| Crystal | System | Method | Remark | Shift of the vacuum level by the adsorbate (relative to the adsorbate-free surface) [eV] |
|---|---|---|---|---|
| α-cristobalite SiO2(101) with 4.9 single silanols per nm² | adsorbed product of the step O-Zr(C5H5)(NMe2)2* + O3 → O-Zr(NMe2)2(C5H5O3)* (earlier: ZrCp(NMe2)3 binds at O-H and loses NMe2 as HNMe2), coverage 0.61 per nm² | r2SCAN on r2SCAN+rVV10 geometries | the product may have lower forms | -0.69 |
| hydroxylated wurtzite ZnO(0001) surface with 5.6 OH per nm² in bridge sites | intact adsorbed SiF4, areal coverage of 0.92 per square nanometer | r2SCAN on r2SCAN+rVV10 geometries | the slab has an unscreened polarization field; a bond of the surface opens | 1.49 |
| p(2×2) asymmetric-dimer phase of clean Si0.5Ge0.5(100) | intact adsorbed MoO2Cl2, areal coverage of 0.82 per square nanometer | r2SCAN on r2SCAN+rVV10 geometries | one random arrangement of the alloy; at best metastable, as a reacted form is lower | 0.21 |
| clean monoclinic HfO2(-111) surface | intact adsorbed H2O2, areal coverage of 0.76 per square nanometer | r2SCAN on r2SCAN+rVV10 geometries | at best metastable, as a reacted form is lower | 0.27 |
| bare InAs(110) | adsorbed product of the step ZnEt2 → ZnEt* + Et*, coverage 0.64 per nm² | r2SCAN on r2SCAN+rVV10 geometries | the product may have lower forms | -0.26 |
| clean AlN(10-10) slab | intact adsorbed SiMe3(NHSiMe3), areal coverage of 0.59 per square nanometer | r2SCAN on r2SCAN+rVV10 geometries | at best metastable, as a reacted form is lower | -1.03 |